DFT results

Calculations on Sn$_2$GeSi(11-20) in No. 160 (4.3 Å slab, dangling bonds saturated with H) with HSE06 hybrid DFT yield a valence band maximum below the vacuum level of 5.35 eV.

With PBE0@PBE, we obtain for a thin (0001)-oriented layer of Al$_2$O$_3$ (~9 Å thick) a valence band maximum below the vacuum level of 8.40 eV.